First-principles data

r²SCAN predicts that thorium monocarbide (Cmcm) has a formation enthalpy of -0.22 eV atom⁻¹. Experimentally, ThC (Fm-3m) has a formation enthalpy of -29.6 kcal/mol (single crystal, 298 K).
r2SCAN+rVV10 predicts that Bi7AlO6(BO3)4 (P-3) (without spin polarization) has a calculated density of 7.10 g/cm^3 and a cohesive energy of 5.12 eV atom⁻¹.
r²SCAN predicts that perovskite CaCoH3 has a G of 69 GPa and an E of 166 GPa.
r²SCAN predicts that Ga5Ta4O8 (Cmcm) (without spin polarization) has a volume per atom of 14.9 A^3/atom.